Computed values

Formula, Symmetry, Method, Result
K5AuO2I2, Pbam, r²SCAN+rVV10, E_form -1.42 eV per atom
La2RuAu, P2/m, r²SCAN, magnitude of the Ru quadrupole coupling constant 135 MHz; maximum ruthenium nuclear quadrupole resonance (NQR) frequency 40.3 MHz